Calculated properties

Pt₅Sn (1 0 0) surface in C2/m, d_slab = 16.7 Å by GGA-PBEsol => work function 5.2 eV